Simulation summary

Zr2Ni2Cu [C2/c]; DFT (PBEsol); D(E) averaged from about 0.2 eV below to about 0.2 eV above E_F: 0.881 states/eV per atom
Ni5PdIr [Imm2]; r2SCAN meta-GGA; D(E) averaged from about 0.2 eV below to about 0.2 eV above E_F: 1.213 states/eV per atom; spin polarization near the Fermi level: -54.99 %; largest atomic spin magnetic moment: 0.824 μ_B